HSE06 predicts that Si(SeO3)2 (P21/c) has a high-frequency dielectric constant of 3.15, a n of 1.77, a birefringence of 0.108, a reflectance R (hν < Eg) of 0.078 and an electronic polarizability αe of 11.8 Å³ per formula unit. Experiment gives Ga2S3 (β, monoclinic, Cc) a size of the birefringence of 0.0239 (single crystal). Experiment gives Ga2S3 (γ, F-43m) an electronic permittivity of 5.8 (298 K, infrared reflectivity). HSE06 gives Ga₂S₃ (I4₁md, no. 109) a high-frequency dielectric constant of 4.53, a n of 2.13, a birefringence of 0.039, a reflectance R (hν < Eg) of 0.130 and an electronic polarizability αe of 15.4 Å³ per formula unit. r2SCAN gives SrDy₂S₄ (Pnma, no. 62) a high-frequency dielectric constant of 5.53, an ionic permittivity of 10.4, a n of 2.35, a birefringence of 0.077, a reflectance R (hν < Eg) of 0.163 and an electronic polarizability αe of 24.7 Å³ per formula unit. r2SCAN predicts that AgZn₂AlSe₄ (I-42m, no. 121) has a high-frequency dielectric constant of 6.34, an ionic permittivity of 2.85, a n of 2.52, a birefringence of 0.021, a reflectance R (hν < Eg) of 0.186 and an electronic polarizability αe of 28.9 Å³ per formula unit. r²SCAN and HSE06 predicts that GdBiO₃ (Cm, no. 8) has a high-frequency dielectric constant of 4.12, an ionic permittivity of 11.3, a n of 2.03, a birefringence of 0.057, a reflectance R (hν < Eg) of 0.115 and an electronic polarizability αe of 10.5 Å³ per formula unit. HSE06 gives Tl₂Sr(SeO₄)₂ (R-3m, no. 166) a high-frequency dielectric constant of 3.37, a n of 1.84, a birefringence of 0.031, a reflectance R (hν < Eg) of 0.087 and an electronic polarizability αe of 22.4 Å³ per formula unit. HSE06 gives SrCaNiWO₆ (Pc, no. 7) a high-frequency dielectric constant of 4.37, a n of 2.09, a birefringence of 0.012, a reflectance R (hν < Eg) of 0.124 and an electronic polarizability αe of 15.1 Å³ per formula unit. HSE06 gives TlMnF₄ (C2/c, no. 15) a high-frequency dielectric constant of 3.02, a n of 1.74, a birefringence of 0.008, a reflectance R (hν < Eg) of 0.073 and an electronic polarizability αe of 8.71 Å³ per formula unit. HSE06 predicts that Ba₂EuNbO₆ (C2/c, no. 15) has a high-frequency dielectric constant of 4.31, a n of 2.08, a birefringence of 0.013, a reflectance R (hν < Eg) of 0.122 and an electronic polarizability αe of 19.4 Å³ per formula unit. HSE06 predicts that (NH4)2NaGaF6 (Fm-3m) has a high-frequency dielectric constant of 2.03, a n of 1.43, a birefringence of 0.000, a reflectance R (hν < Eg) of 0.031 and an electronic polarizability αe of 9.27 Å³ per formula unit. r²SCAN and HSE06 predicts that double perovskite Sr₂TmRuO₆ has a high-frequency dielectric constant of 4.82, an ionic permittivity of 16.9, a n of 2.19, a birefringence of 0.017, a reflectance R (hν < Eg) of 0.140 and an electronic polarizability αe of 17.9 Å³ per formula unit. r2SCAN predicts that BaSrAg2S2F2 (P4mm) has a high-frequency dielectric constant of 4.70, an ionic permittivity of 12.8, a n of 2.17, a birefringence of 0.234, a reflectance R (hν < Eg) of 0.136 and an electronic polarizability αe of 21.1 Å³ per formula unit.